When a H_i center in bismuth tellurium iodide (P21/m, No. 11) is calculated with r²SCAN+rVV10 with HSE06 band edges (remark: further charges may be stable), the (1+/1−) level relative to the valence band maximum is 1.23 eV and the (1+/1−) level's depth below the conduction band minimum is 0.49 eV.

When N on O's site in Ba2BiO4 (P1) (site 1a at 0.66 0.68 0.86, in the growth that favours it most) is calculated with r²SCAN with HSE06 band edges (remark: further charges may be stable), the defect formation energy with EF halfway between the VBM and CBM is 3.90 eV.